DFT results

We ran LAK on Ba2MgMnO6 (Fm-3m) and found that its density of states within about 0.2 eV of the Fermi energy is 0.857 states/eV per atom, its spin polarisation near the Fermi level is 99.86 % and its maximum atom-resolved spin moment is 2.664 μB.

When scandium monotelluride (P6$_3$/mmc) (+2% equibiaxial strain in (0001), other strain components zero) is calculated with HSE06, the density of states within about 0.2 eV of the Fermi energy is 0.453 states/eV per atom, the E(ε) − E(0) is 8.961 meV atom⁻¹ and the half-trace of the in-plane stress tensor (compression negative) is 2.731 GPa.